crystal	case	theory	remark	overall energy barrier, desorption included (largest energy rise from any state to any later state) [eV]
fluorinated α-phase Al<sub>2</sub>O<sub>3</sub>(0001) with 10.2 F per square nanometre	ligand transfer F* + Al(C2H5)3 → C2H5* + AlF(C2H5)2, which hands C2H5 to a top Al atom (originally bonded to 2 O and 2 F), 1.37 nm² cell	HSE06-D3(BJ)//r2SCAN+rVV10	r2SCAN+rVV10 missed its lab check on barriers; a higher saddle may lie on the way; a more strongly bound state lies off this path; the starting site has a lower form	1.17